First-principles data

Q: What does CCSD(T)//ωB97X-D3(BJ) give for gaseous Si(SiH3)3 (name: tris(silyl)silicon) (remark: not checked against measurements)?
A: The ionization energy without geometry relaxation is 7.82 eV, the electron affinity at the fixed neutral geometry is 1.75 eV, the adiabatic EA is 2.46 eV and the anion VDE is 3.34 eV.

Task: estimate the PBE0-D3(BJ)//ωB97X-D3(BJ) result for gaseous GeCl2(OH) (name: dichloro(hydroxo)germanium) (remark: not checked against measurements).
Answer: ionization energy without geometry relaxation 9.44 eV, adiabatic ionisation energy 8.28 eV, electron affinity at the fixed neutral geometry 2.39 eV, adiabatic EA 3.41 eV and anion VDE 4.23 eV

Q: What does B2GP-PLYP-D3(BJ)//ωB97X-D3(BJ) give for gaseous Sb(iPr)Cl2 (name: dichloro(isopropyl)antimony) (remark: not checked against measurements)?
A: The ionization energy without geometry relaxation is 9.17 eV, the adiabatic ionisation energy is 8.71 eV, the adiabatic EA is 1.56 eV and the anion VDE is 3.22 eV.

Q: What does ωB97M-V//ωB97X-D3(BJ) give for gaseous OsOCl3 (name: trichlorooxoosmium) (remark: not checked against measurements)?
A: The ionization energy without geometry relaxation is 9.67 eV, the adiabatic ionisation energy is 9.43 eV, the electron affinity at the fixed neutral geometry is 3.10 eV, the adiabatic EA is 3.44 eV and the anion VDE is 3.58 eV.

Q: What does r²SCAN-D4//ωB97X-D3(BJ) give for gaseous BCl(NMe2)2 (name: chlorobis(dimethylamino)borane) (remark: this method's mean absolute error is over its lab check's limit)?
A: The ionization energy without geometry relaxation is 7.72 eV.

Task: estimate the ωB97M-V//ωB97X-D3(BJ) result for gaseous GaMe(OMe) (name: methoxo(methyl)gallium) (remark: not checked against measurements).
Answer: ionization energy without geometry relaxation 7.62 eV, adiabatic ionisation energy 6.56 eV, electron affinity at the fixed neutral geometry 1.02 eV, adiabatic EA 1.47 eV and anion VDE 1.72 eV

Task: estimate the ωB97M-V//ωB97X-D3(BJ) result for gaseous ScCl (name: scandium monochloride) (remark: not checked against measurements; a ground state's spin is unsure; spin-contaminated; not a one-electron transition, so may not be a spectrum's first strong band).
Answer: ionization energy without geometry relaxation 6.47 eV

Q: What does B2GP-PLYP-D3(BJ)//ωB97X-D3(BJ) give for gaseous MoO(Me-amd)2 (name: bis(N,N'-dimethylacetamidinato)oxomolybdenum) (remark: not checked against measurements)?
A: The ionization energy without geometry relaxation is 5.65 eV and the adiabatic ionisation energy is 5.52 eV.

Task: estimate the r²SCAN-D4//ωB97X-D3(BJ) result for gaseous AlF3(py) (name: trifluoro(pyridine)aluminium) (remark: not checked against measurements).
Answer: ionization energy without geometry relaxation 10.71 eV, adiabatic ionisation energy 10.51 eV, electron affinity at the fixed neutral geometry 0.74 eV, adiabatic EA 1.24 eV and anion VDE 1.52 eV

Q: What does PBE0-D3(BJ)//ωB97X-D3(BJ) give for gaseous SiH(NHMe) (name: hydrido(methylamido)silicon) (remark: not checked against measurements)?
A: The ionization energy without geometry relaxation is 8.52 eV and the adiabatic ionisation energy is 8.12 eV.

Task: estimate the CCSD(T)//ωB97X-D3(BJ) result for gaseous W(OH)2 (name: dihydroxotungsten) (remark: not checked against measurements; a ground state's spin is unsure).
Answer: ionization energy without geometry relaxation 7.02 eV, adiabatic ionisation energy 6.99 eV and adiabatic EA 0.52 eV

Task: estimate the CCSD(T)//ωB97X-D3(BJ) result for gaseous IrS (name: iridium monosulfide) (remark: not checked against measurements).
Answer: ionization energy without geometry relaxation 8.85 eV, adiabatic ionisation energy 8.83 eV, electron affinity at the fixed neutral geometry 2.04 eV, adiabatic EA 2.07 eV and anion VDE 2.07 eV